DFT results

Task: estimate the PET-OMAD-S (machine-learned potential) result for Au12SnZn3 [P4/mmm].
Answer: formation energy from the elements -0.1 eV per atom

Q: What does PET-OMat-S (machine-learned potential) give for AuCoCu4 [Pmmm]?
A: The formation energy from the elements is 0.1 eV per atom.

Q: What does HSE06+D3(BJ) give for C14H14N4Se6 [P-1]?
A: The formation energy from the elements is 0.1 eV per atom.

Q: What does PET-OMat-S (machine-learned potential) give for AuFe2NW [P4/mmm] (remark: not the ground state)?
A: The formation energy from the elements is 0.0 eV per atom.

Q: What does PET-OMat-S (machine-learned potential) give for Ni3Fe2Co2 [Imm2]?
A: The formation energy from the elements is 0.0 eV per atom.

Q: What does vdW-DF-cx give for O3SbTi [R3m] (remark: doubtful: it includes the strain energy of another functional's geometry)?
A: The formation energy from the elements is -2.1 eV per atom.

Task: estimate the PET-OMAD-S (machine-learned potential) result for HgMg4S2Te3 [R3m].
Answer: formation energy from the elements -0.9 eV per atom

Task: estimate the DFT-r2SCAN result for GeSi5Sn6 [P3m1].
Answer: formation energy from the elements 0.2 eV per atom

Task: estimate the AM05 result for CaSr3Pd [I4mm].
Answer: formation energy from the elements -0.2 eV per atom

Q: What does DFT-HSE06 give for In3NiAl3Ge2 [P-62m]?
A: The formation energy from the elements is 0.0 eV per atom.

Task: estimate the BEEF-vdW result for Al4Cr3Ga4 [Cm] (remark: doubtful: it includes the strain energy of another functional's geometry).
Answer: formation energy from the elements 0.0 eV per atom

Q: What does PET-OMat-S (machine-learned potential) give for Fe6Mn3Ni4Pt2 [P-1]?
A: The formation energy from the elements is 0.0 eV per atom.

Q: What does DFT-PBEsol give for CuIn3Rh [I4mm]?
A: The formation energy from the elements is -0.1 eV per atom.

Q: What does DFT (LDA) give for PS3Sn [R-3] (remark: doubtful: it includes the strain energy of another functional's geometry)?
A: The formation energy from the elements is -0.5 eV per atom.

Q: What does vdW-DF give for BaSrIr2Rh4In8 [P2/m] (remark: doubtful: it includes the strain energy of another functional's geometry)?
A: The formation energy from the elements is -0.2 eV per atom.

Task: estimate the HSE06+D3(BJ) result for S4Te2Ti3 [C2/m].
Answer: formation energy from the elements -1.3 eV per atom